Calculations on an O atom (bonded to 1 Al at 1.79 Å, 1 Ga at 1.90 Å and 1 Zn at 1.97 Å; 4.3 Å from the defect's centre; 1.8 Å into the amorphous InGaZnO4 from the interface) at an O vacancy with added 2 Cl (charge 0; 0.4 Å into the amorphous InGaZnO4 from the interface) in a stack of all-amorphous Al2O3-on-InGaZnO4 stack with r2SCAN ΔSCF on HSE06 geometries (remark: atoms' shifts narrowly missed their lab check; one small model of the interface; includes a wider rearrangement of the stack) yield an O 1s core-electron binding energy shift (ΔCEBE), zeroed at the interior average of the amorphous InGaZnO4 film without the defect of 0.37 eV.
With LAK ΔSCF on r2SCAN geometries, we obtain for an O atom (neighbours Ga at 2.02 Å (which has 4 O), In at 2.10 Å (5 O), Ga at 2.20 Å (5 O), In at 2.23 Å (5 O); 2.4 Å from the defect) at an O vacancy (charge 0; the missing O was bonded to 3 In and 1 Ga; nearest metals Ga at 1.8 Å, In at 2.0 Å, In at 2.0 Å, In at 2.8 Å and In at 3.6 Å) in amorphous In-Ga-O with In:Ga = 1:2 (remark: not checked against measurements; a learned potential made the glass) a core-electron binding energy shift ΔCEBE of O 1s from the O mean in the defect-free film of 0.18 eV.
With HSE06 ΔSCF on r2SCAN geometries, we obtain for an O atom (neighbours Ga at 1.84 Å (which has 4 O), Ga at 1.88 Å (4 O), Ga at 1.98 Å (5 O), In at 2.53 Å (6 O); 2.4 Å from the defect) at an O vacancy (charge +2; the missing O was bonded to 1 In, 2 Ga and 1 Zn; nearest metals In at 2.1 Å, Zn at 2.3 Å, Ga at 2.4 Å, Ga at 2.4 Å and In at 2.8 Å) in a-InGaZnO (In:Ga:Zn = 1:3:2) (remark: not checked against measurements; a learned potential made the glass; without the cell's charged background, about 0.2 eV higher per unit of positive charge) a core-electron binding energy shift ΔCEBE of O 1s from the O mean in the defect-free film of 0.83 eV.
Calculations on an O atom (bonded to 4 Hf at 2.15 to 2.33 Å; 2.4 Å from the defect's centre; 4.1 Å into the monoclinic HfO2(010) from the electrode's outer plane) at H on O's site (1.8 Å into the monoclinic HfO2(010) from the electrode's outer plane) in a stack of monoclinic-phase HfO2(010) capacitor with Mo(110) electrodes and 5.6 excess O atoms per nm² with r2SCAN ΔSCF (remark: atoms' shifts narrowly missed their lab check; one small model of the interface; the shift's zero is unsure by a few tenths of an eV) yield an oxygen 1s core-electron binding energy relative to its average between 3 and 5.5 Å from the metal in defect-free monoclinic HfO2(010) of 0.28 eV.
Calculations on an O atom (of a hydroxyl; neighbours Ga at 1.89 Å (which has 5 O), In at 2.10 Å (6 O), Zn at 2.27 Å (5 O); H at 0.990 Å; 0.99 Å from the defect) at interstitial H (charge +1; as a hydroxyl; nearest metals Ga at 2.4 Å, Ga at 2.5 Å, Ga at 2.6 Å, In at 2.8 Å and Zn at 2.8 Å) in amorphous In-Ga-Zn oxide (In:Ga:Zn = 2:3:1) with r2SCAN ΔSCF (remark: a learned potential made the glass; without the cell's charged background, about 0.2 eV higher per unit of positive charge) yield a core-electron binding energy shift ΔCEBE of O 1s from the O mean in the defect-free film of 1.21 eV.
With HSE06 ΔSCF on r2SCAN geometries, we obtain for an O atom (of a hydroxyl; neighbours Ga at 1.87 Å (which has 4 O), Ga at 1.88 Å (4 O); H at 1.014 Å; 1.01 Å from the defect) at interstitial H (charge +1; as a hydroxyl; nearest metals Ga at 2.3 Å, Ga at 2.4 Å, Ga at 2.7 Å, Ga at 2.8 Å and In at 2.9 Å) in amorphous In-Ga-O with In:Ga = 1:1 (remark: a learned potential made the glass; without the cell's charged background, about 0.2 eV higher per unit of positive charge) a core-electron binding energy shift ΔCEBE of O 1s from the O mean in the defect-free film of 2.08 eV.
Calculations on an O atom (bonded to Mo) of intact adsorbed MoOCl4 on clean (111) surface of rhodium (coverage 1.01 per nm²) with PBEsol ΔSCF on r2SCAN+rVV10 geometries (remark: not checked against measurements; at best metastable, as a reacted form is lower; a charge-transfer final state, so the main line may lie higher) yield an O 1s BE shift (after adding the work function of the surface without adsorbates, reference: O attached to Mo in MoOCl4 vapor) of -3.62 eV.
Calculations on an O atom (bonded to 2 H, and to Hf of the surface; donating an H bond to O) of intact adsorbed H2O on hydroxylated (-111) facet of m-HfO2 bearing 2.3 terminal and 2.3 bridging OH groups plus 2.3 adsorbed H2O per nm² (coverage 0.76 per nm²) with r2SCAN ΔSCF on r2SCAN+rVV10 geometries (remark: not checked against measurements) yield an O 1s XPS peak shift in binding energy, referenced to O with 2 bonded H neighbours in H2O vapour of -1.77 eV, an initial-state contribution to the O 1s core-level shift relative to O bonded to 2 H in gas-phase H2O of 0.74 eV and a core-hole screening part of the O 1s CLS relative to O coordinated to 2 H in an isolated H2O molecule of -2.51 eV.
Calculations on an O atom (bonded to 2 Zn at 1.99 to 2.04 Å, 1 Hf at 2.12 Å and 1 In at 2.22 Å; 2.8 Å from the defect's centre; 1.1 Å into the amorphous In3GaZn2O8 from the interface) at an O vacancy with added NH (charge 0; 0.1 Å into the amorphous In3GaZn2O8 from the interface) in a stack of amorphous HfO2 on amorphous In3GaZn2O8 with HSE06 ΔSCF (remark: atoms' shifts narrowly missed their lab check; one small model of the interface; a lower structure may be missing) yield an O 1s core-electron binding energy shift (ΔCEBE), zeroed at the interior average of the amorphous In3GaZn2O8 film without the defect of -0.51 eV.
Calculations on an O atom (bonded to C and Ta; one of 5 alike) of intact adsorbed Ta(OEt)5 on silanol-terminated SiO2 (α-cristobalite, (101) face) with 4.9 single ≡Si–OH sites per nm² (coverage 0.61 per nm²) with PBEsol ΔSCF on r2SCAN+rVV10 geometries (remark: not checked against measurements) yield a core-level O 1s binding-energy shift (relative to O bonded to C and Ta in gaseous Ta(OEt)5) of -0.18 eV.
Calculations on Hf on the La site paired with Sr on the La site in hexagonal lanthanum oxide (charge 0, on the O site with 4 La at 2.37 to 2.45 Å, atom: O with 1 Hf at 2.14 Å, 3 La at 2.58 to 2.81 Å and 1 Sr at 2.91 Å, 2.1 Å from the defect) with PBEsol ΔSCF on r2SCAN geometries (remark: such values missed their lab check) yield an oxygen 1s core-electron binding energy minus its value at the same site in the defect-free lattice of 0.38 eV and an O 1s core-level binding energy shift relative to the average over O sites in the perfect crystal of 0.12 eV.
Calculations on an O atom (bonded to 3 Hf at 2.04 to 2.18 Å; 2.2 Å from the defect's centre; 2.9 Å into the amorphous HfO2 from the SiO2/HfO2 interface nearest the channel's upper face) at an O vacancy (charge +2; 1.1 Å into the amorphous HfO2 from the SiO2/HfO2 interface nearest the channel's upper face) in a stack of Si(001)/SiO2/HfO2 stack with PBEsol ΔSCF on HSE06 geometries (remark: atoms' shifts narrowly missed their lab check; one small model of the interface; includes a wider rearrangement of the stack; a final state kept from drawing electrons into an empty level; without the defect, a final state kept from drawing electrons into an empty level) yield an O 1s binding energy shift with respect to the same atom without the defect of 0.67 eV, an initial-state O 1s binding energy shift relative to the same atom in the defect-free structure of 0.65 eV and a contribution of final-state screening to the oxygen 1s XPS shift compared with the same atom without the defect of 0.02 eV.